DFT results

Formula	Case	Theory	Remark	Average ion-clamped dielectric constant ε∞
tetragonal (P42/nmc) HfO2 with Ca on 3.12% of the cation sites, compensating vacancies on 1.56% of the O sites and uncompensated vacancies on 3.12% of the O sites	stress-free, one quasi-random Hf31CaO61 cell	r²SCAN	not checked against measurements; the tetragonal cell is distorted, and is tetragonal only on average	4.98